Calculated properties

According to optB86b-vdW, an antiparallel bilayer of Bi2Se3 on InSe in AbbA CbAcB stacking (sites lettered from the bottom, anions in capitals, strained to a common lattice) (remark: not checked against measurements; sensitive to the choice of valence shells) has an energy relative to AbbA BaCbA stacking of -17.12 meV per unit cell and an interlayer spacing between the facing atomic planes of 2.795 Å.